DFT-HSE06 run on Rb3AlP2 (Ibam) finished: calculated electronic band gap = 1.3 eV
r²SCAN+rVV10 run on rhombohedral SnAlNaP2 (R3m, #160) finished: heat of formation = -0.5 eV atom⁻¹
DFT-HSE06 run on Ta15NbW16O87Te (R3m) finished: calculated electronic band gap = 2.3 eV
RPBE run on (011) orthorhombic Ir2Ni4Sr3As6 surface (Immm, #71) finished: energy of hydrogen adsorption with the revised Perdew–Burke–Ernzerhof (RPBE) functional = 0.31 eV, energy of sulfur adsorption with the revised Perdew–Burke–Ernzerhof (RPBE) functional = -0.68 eV, RPBE adsorption energy difference E_ads(H) − E_ads(S) = 0.99 eV
r²SCAN+rVV10 run on trigonal GaZnIO6 (P321, #150) finished: total magnetic moment per atom = 0.0 μB/atom
DFT-r2SCAN run on monoclinic Hf2MgGd4K2O12 (C2/c, #15) finished: ⟨γ⟩_Wulff = 0.58 J/m^2, percentage of total facet area from the dominant form in the equilibrium morphology = 66 %, equilibrium crystal shape (ECS) flatness = 3.69, elongation of the equilibrium crystal shape = 1.13, equilibrium crystal shape (ECS) sphericity Ψ = 0.67, E_f of a 5 nm nanoparticle = -3.262 eV atom⁻¹
r²SCAN+rVV10 run on Sr4Sb2Te (I-42d), neutral Te vacancy, Te-rich finished: E_f = 4.6 eV
DFT-r2SCAN run on trigonal Ta3LiN4 (P-3m1, #164) finished: heat of formation = -1.1 eV atom⁻¹